We ran GGA-PBEsol on a Ti_Ru center in Ru (remark: this method missed its lab check) and found that its lowest eigenvalue of the elastic dipole tensor (positive for lattice expansion) is 2.8 eV, its P_2, elastic dipole tensor eigenvalue with P_1 ≤ P_2 ≤ P_3 (positive for expansion) is 2.8 eV and its elastic dipole tensor, max. principal value (> 0 for expansion) is 5.1 eV.
We ran r2SCAN meta-GGA on an In atom (neighbours O at 2.04, 2.11, 2.13, 2.15 and 2.18 Å; nearest metal Zn at 2.91 Å; 3.06 Å from the defect) at interstitial H (charge 0; as H on metal; nearest metals Zn at 1.7 Å, Zn at 1.7 Å, Ga at 2.8 Å, In at 3.1 Å and In at 3.2 Å) in amorphous InGaZnO4 (cooled at 3 K/ps) (remark: a learned potential made the glass; the structure isn't a minimum in HSE06; this method's Ga and In couplings were 30 to 70% too small in two measured radicals; the isotropic part lacks core polarization; this form is never the stable one in HSE06) and found that its ¹¹⁵In hyperfine tensor average (A_xx + A_yy + A_zz)/3 is -45.2 MHz, its ¹¹⁵In hyperfine interaction along the principal axis of weakest coupling is -44.2 MHz, its principal ¹¹⁵In hyperfine coupling constant of intermediate magnitude is -44.7 MHz and its ¹¹⁵In HFCC (largest-magnitude principal component) is -46.6 MHz.
When a Na_i center in quartz (SiO2) (P3221, trigonal) is calculated with DD-RSH-CAM (remark: a lower state may be missing; the host's gap may be too wide; this method missed its lab check), the (+/0) CTL above the VBM is 9.96 eV and the donor ionization energy (+/0) is 0.97 eV.
When the reaction HfBr* + Cl* + HBr(g) → HfBr2* + HCl(g) at a top Hf atom (originally bonded to 4 O and 3 Cl) on chlorinated monoclinic HfO2(-111) surface at a Cl coverage of 9.2 nm⁻² (1.31 nm² supercell) is calculated with ωB97M-V//r²SCAN+rVV10 (remark: not checked against measurements; includes the strain of a crowded layer; may include a rearrangement of the surface), the ligand-uptake reaction energy is -0.01 eV.
When a V_N^0 center in orthorhombic molybdenum nitride MoN (Pnma, orthorhombic) (N chemical potential set to that of the pure element) is calculated with RPBE on rescaled r²SCAN geometries (remark: not checked against measurements; the defect's cell may have distorted, which slightly raises its energy), the E_form is 1.45 eV.
We ran ωB97M-V/C-PCM//B3LYP-D4 on Si–H bond cleavage in SiH(SiH3)2-H (Si cluster model) by H2O in aqueous solution (associative mechanism, in pure water, 4 extra water molecules treated explicitly) (remark: this method missed its lab check) and found that its relative Gibbs energy of the pre-reactive complex (25 °C, separated reactants as zero) is 31.2 kJ/mol, its G(adduct intermediate) − G(separated reactants) at 25 °C is 127.5 kJ/mol, its free-energy change at 25 °C on going from the separated reactants to the second transition state (in which Si–H breaks and 2 H transfers occur) is 136.2 kJ/mol and its relative Gibbs energy of the post-reaction complex (25 °C, separated reactants as zero) is -22.1 kJ/mol.
When the loss of one Br atom from adsorbed MoO2Br to the Mo(321) surface, leaving MoO2* and Br* is calculated with r²SCAN+rVV10//rev-vdW-DF2 (remark: the same calculation in rev-vdW-DF2 missed its lab check), the intrinsic activation energy of the surface step, from the adsorbed reactant is 0.01 eV.
When Au_3 on clean AlN(10-10) (unreacted with the surface) is calculated with r²SCAN+rVV10 (remark: this method missed its lab check), the energy of the heaped or upright form less the flat-lying form is 0.64 eV.
We ran r²SCAN+rVV10 on an isolated GaN(10-10) slab of 5 cation planes built from the P6_3mc wurtzite phase (adsorbate-free) (remark: not checked against measurements) and found that its mean bond length of surface nitrogen with 3 cation neighbours is 1.86 angstrom, its mean net Bader charge of surface N coordinated to 3 metal atoms is -1.54 e, its mean bond length of surface nitrogen with 4 cation neighbours is 1.94 angstrom and its mean net Bader charge of surface N coordinated to 4 metal atoms is -1.59 e.
We ran rev-vdW-DF2 on the splitting of adsorbed SiH2Cl into adsorbed SiHCl and one hydrogen adatom on the silicon-terminated (10-11) plane of hexagonal MoSi2 (remark: not checked against measurements; a pose with a barely broken bond is lower) and found that its ΔE_rxn (species adsorbed separately) is -0.55 eV.
We ran B2GP-PLYP-D3(BJ)//ωB97X-D3(BJ) on dissociative electron capture by gaseous CF3CHFCHF2 to give CHF2CHCF3 + F⁻ (parent molecule: 1,1,1,2,3,3-hexafluoropropane) (remark: not checked against measurements) and found that its thermodynamic threshold energy at 0 K is 1.23 eV.
We ran DD-PBE0 on HSE06 geometries on Ga on Si's site next to Sn on Si's site in diamond cubic Si (Fd-3m) (charge 0, spin 1/2, about C3v symmetry, nucleus: Sn with 3 Si at 2.53 Å and 1 Ga at 2.66 Å, part of the defect and with the most spin) (remark: probably depends on the cell's size) and found that its spin density integrated over the atom's Voronoi cell is 0.149 electrons.